Calculated properties

Mg2Y in I41/amd, Lu substituting for Y, 1 in 8 by DFT-r2SCAN -> substitution energy E_sub 0.15 eV